Simulation summary

| Formula | Space group | Case | Functional | Result |
|---|---|---|---|---|
| Fe6PtNi | No. 123 | - | DFT (PBE) | net magnetic moment 2.18 μB/atom |
| HfSnO4 | No. 115 | - | AM05 | calculated band gap 1.92 eV |
| ordered Hg0.375Zn0.625Se | No. 6 | +2% biaxial strain in the (001) plane | DFT-LDA | volume 24.6 Å³/atom |
| ordered Sn0.25Ge0.75 | No. 156 | +1.5% biaxial strain in the (11-20) plane, other dimensions held | vdW-DF-cx | density of states within about 0.2 eV of the Fermi level 0.078 states/eV per atom; energy relative to the unstrained cell 4.672 meV/atom; mean in-plane stress, positive in tension 1.750 GPa |